DFT-r2SCAN predicts that Zn substituting for Mg in Mg2Rh5B2Ge (P4/mbm) (12.5% Zn) has a N(E) within ~0.4 eV of EF of 0.211 states/eV per atom.
vdW-DF-cx gives Au substituting for Cu (site 4 of 5) in CoCu7 (P2/m) (1 in 28) a N(E) within ~0.4 eV of EF of 0.573 states/eV per atom, a spin polarization near the Fermi level of -44.18 %, a total spin moment ms of the cell of 5.332 Bohr magnetons and a largest single-site spin moment (m_max) of 1.345 Bohr magnetons.
optPBE-vdW gives Mn₆Co₅Ge (Cmmm, orthorhombic) a N(E) within ~0.4 eV of EF of 0.729 states/eV per atom, a spin polarization near the Fermi level of 52.78 % and a largest single-site spin moment (m_max) of 2.882 Bohr magnetons.
DFT-PBEsol gives ordered VSe₀.₇₅S₀.₂₅ (Pm, monoclinic) a N(E) within ~0.4 eV of EF of 0.913 states/eV per atom and a ΔE_mix vs. Pnma VS and Pnma VSe of 15.94 meV/atom.
DFT-r2SCAN predicts that a neutral Ag vacancy (V_Ag) in Ca₅Ag (C2/m, monoclinic) (36-atom host supercell) has a N(E) within ~0.4 eV of EF of 1.029 states/eV per atom.
DFT-PBEsol gives a neutral Te-on-Sc antisite (Te_Sc) (site 1 of 2) in Sc₄C₂SbTe (P6̄m2, hexagonal) (32-atom host supercell) a N(E) within ~0.4 eV of EF of 0.364 states/eV per atom.
DFT-HSE06 gives Fe substituting for Al in NiCuAl2 (Fm-3m) (1 in 16) a N(E) within ~0.4 eV of EF of 0.215 states/eV per atom, a spin polarization near the Fermi level of -8.80 %, a total spin moment ms of the cell of 3.72 Bohr magnetons and a largest single-site spin moment (m_max) of 3.337 Bohr magnetons.
AM05 gives a Cd substitutional on Si (Cd_Si) in hexagonal C40 TiSi₂ (dopant: Cd, 16.7%) a N(E) within ~0.4 eV of EF of 0.672 states/eV per atom.
vdW-DF3-opt2 predicts that Zr4Ru7Ge6 (Im-3m) has a N(E) within ~0.4 eV of EF of 0.601 states/eV per atom.
DFT-r2SCAN predicts that Co2NiPd2Si10 (Immm) has a N(E) within ~0.4 eV of EF of 0.190 states/eV per atom and a ΔE_mix vs. Immm Co₂Ni₃Si₁₀ and Immm Co₂Pd₃Si₁₀ of 7.429 meV/atom.
DFT-PBEsol gives an In substitutional on Sn (In_Sn) in ScPt₉Sn₂ (P4/mmm, tetragonal) (sublattice concentration 1/4) a N(E) within ~0.4 eV of EF of 0.515 states/eV per atom.
r2SCAN+D3(BJ)-ATM gives a neutral Nb vacancy (V_Nb) (site 1 of 2) in SnHfNb₂S₈ (P2/m, monoclinic) (24-atom host supercell) (remark: doubtful: the cell, or its vacuum, may be too small for this result) a N(E) within ~0.4 eV of EF of 0.431 states/eV per atom.